Compound; Symmetry; System; Functional; Remark; Result
Gd2SiO5; C2/c, No. 15; at 300 K; r²SCAN; -; "median phonon mean free path for heat conduction 31 nm; median speed of heat-carrying phonons 2.5 km s⁻¹; median lifetime of heat-carrying phonons 11 ps"
beta-FeLiPO4; -; -; r²SCAN+U and HSE06; -; "frequency of the most intense IR-active phonon 955 1/cm; integrated molar absorption coefficient of the strongest IR band 1063 km/mol; total integrated IR intensity 4648 km/mol; maximum polar LO phonon wavenumber 1160 1/cm"
β-AlF3; -; holes in the valence band; r²SCAN + spin-orbit coupling; The holes are so heavy that they may hop rather than move in bands, which the calculation assumes; "thermoelectric power (TEP) at 900 K with doping of 1e+18 per cubic centimetre 857 μV K⁻¹; thermoelectric power (TEP) at 900 K with doping of 1e+19 per cubic centimetre 659 μV K⁻¹; thermoelectric power (TEP) at 900 K with doping of 1e+20 per cubic centimetre 461 μV K⁻¹; thermoelectric power (TEP) at 900 K with doping of 1e+21 per cubic centimetre 263 μV K⁻¹"
LiZnSO4F; Pnma, No. 62; -; r²SCAN; without LO-TO splitting; highest Γ-point phonon frequency 1202 1/cm